Simulation summary

## Cs3O2S2Ta in Imm2
PET-OMat-S (machine-learned potential) results
remark: without LO-TO splitting
highest Γ-point phonon frequency: 806 cm-1

## Pd3PtSr2 in R-3m, under biaxial strain of +1.6% in the (10-10) plane
r²SCAN results
mean density of states in a window of roughly ±0.2 eV centred on E_F: 0.454 states/eV per atom
total energy per atom referenced to zero strain: 4.980 meV atom⁻¹
average of the two in-plane principal stresses (tension taken as positive): 2.391 GPa

## Cd4SeTe3 in Pmm2
r²SCAN results
theoretical density: 5.639 g/cm3
mean NN distance: 2.752 Å
lattice parameter along the a axis: 4.567 Å
b-axis lattice constant: 9.139 Å
unit cell dimension c: 6.431 Å
average Cd-site bond length (4 nearest neighbors): 2.795 Å

## Ni2Si2Y in I4/mmm, +2% biaxial strain in (110), no Poisson relaxation
PET-OMAD-S (machine-learned potential) results
remark: without LO-TO splitting
highest Γ-point phonon frequency: 352 cm-1

## Hg4SSeTe2 in P3m1
M08-HX results
calculated smallest valence-to-conduction band gap at the same k-point: 1.844 eV

## Mg2SeTe3Zn2 in R3m
WC results
calculated smallest valence-to-conduction band gap at the same k-point: 1.367 eV

## AgCu3Ga2 in P3m1
r²SCAN results
e-ph resistivity at 300 K (I ∥ ab): 7.786 micro-ohm cm
300 K lattice-scattering resistivity along c: 9.228 micro-ohm cm
e-ph coupling constant: 0.481
electron MFP at 300 K: 10.76 nm

## TiNbN in P4/nmm
GGA-PBEsol results
V/N: 12.5 Å³ per atom